Computed values

Within B2GP-PLYP-D3(BJ)//ωB97X-D3(BJ), the gas-phase ion-pair dissociation e⁻ + GeHBr3 → GeHBr2⁺ + Br⁻ + e⁻ (remark: not checked against measurements) is found to have a thermochemical threshold at 0 K of 7.94 eV. Within PBE0-D3(BJ)//ωB97X-D3(BJ), the reaction FeOBr(g) + e⁻ → FeBr⁻(g) + O(g) (remark: not checked against measurements) is found to have a thermochemical threshold at 0 K of 2.88 eV. the gas-phase ion-pair formation e⁻ + ScCl3(NH3) → ScCl3⁻ + NH3⁺ + e⁻ was studied in B2GP-PLYP-D3(BJ)//ωB97X-D3(BJ) (remark: not checked against measurements), where its thermochemical threshold at 0 K equals 9.89 eV. Within B2GP-PLYP-D3(BJ)//ωB97X-D3(BJ), the reaction RuH(CO)4(g) + e⁻ → Ru(CO)4⁻(g) + H(g) (remark: not checked against measurements) is found to have a thermochemical threshold at 0 K of 0.16 eV. Within PBE0-D3(BJ)//ωB97X-D3(BJ), the gas-phase dissociative electron attachment e⁻ + AsCl2(NHMe) → AsCl2⁻ + NHMe (remark: not checked against measurements; a ground state's spin is unsure) is found to have a thermochemical threshold at 0 K of 1.02 eV. the gas-phase ion-pair formation e⁻ + ZnEt(OSiH3) → ZnEt⁺ + SiH3O⁻ + e⁻ was studied in r²SCAN-D4//ωB97X-D3(BJ) (remark: not checked against measurements), where its thermochemical threshold at 0 K equals 8.44 eV. Within PBE0-D3(BJ)//ωB97X-D3(BJ), the electron-attachment-induced cleavage of vapor-phase ReO2H into neutral Re(O)H and the atomic oxygen anion (remark: not checked against measurements; a ground state's spin is unsure) is found to have a thermochemical threshold at 0 K of 5.36 eV. the gas-phase dissociative ionization e⁻ + ZrOI → ZrI⁺ + O + 2 e⁻ was studied in PBE0-D3(BJ)//ωB97X-D3(BJ) (remark: not checked against measurements), where its thermochemical threshold at 0 K equals 14.13 eV. the gas-phase ion-pair formation e⁻ + Rh(hfac)(CO) → Rh(hfac)⁻ + CO⁺ + e⁻ (hfac: hexafluoroacetylacetonato) was studied in PBE0-D3(BJ)//ωB97X-D3(BJ) (remark: not checked against measurements), where its thermochemical threshold at 0 K equals 14.48 eV. the gas-phase dissociative ionization e⁻ + GeMeBr2 → GeMeBr⁺ + Br + 2 e⁻ was studied in r²SCAN-D4//ωB97X-D3(BJ) (remark: not checked against measurements), where its thermochemical threshold at 0 K equals 10.81 eV. Within r²SCAN-D4//ωB97X-D3(BJ), the gas-phase dissociative electron attachment e⁻ + AlClI → AlI⁻ + Cl (remark: not checked against measurements) is found to have a thermochemical threshold at 0 K of 2.76 eV. Within ωB97M-V//ωB97X-D3(BJ), the gas-phase ion-pair formation e⁻ + Si2Me6 → SiMe3⁺ + SiMe3⁻ + e⁻ (remark: not checked against measurements) is found to have a thermochemical threshold at 0 K of 8.62 eV.